formula  symmetry  case  method  result  expt.
aluminium orthophosphate  Pnma, #62  -  DFT (r2SCAN)  shear modulus 92 GPa; Young's modulus 225 GPa  AlPO4 (berlinite, P3121): shear modulus 33 GPa (298 K, isotropic average, constant electric field)
MnGeTe2  Pmn2_1, #31  -  r2SCAN+rVV10  shear modulus 13 GPa; Young's modulus 33 GPa  -
CaCoCrWSe6  P1  -  DFT (r2SCAN)  formation energy -0.85 eV per atom  -
lithium iron sulfate fluoride  P-1, #2  element: Li  PBEsol+U+V (each end's U and V by linear response)  mean voltage for removing all the Li, by PBEsol+U+V 4.18 V  -